B2GP-PLYP-D3(BJ)//ωB97X-D3(BJ) gives the gas-phase dissociative electron attachment e⁻ + V(NMe2) → V + NMe2⁻ (remark: not checked against measurements; a ground state's spin is unsure) a thermodynamic threshold energy at 0 K of 2.34 eV. ωB97M-V//ωB97X-D3(BJ) gives gas-phase negative ion formation via e⁻ + SiF2BrI → SiF2Br⁻ + I (remark: not checked against measurements) a thermodynamic threshold energy at 0 K of 0.35 eV.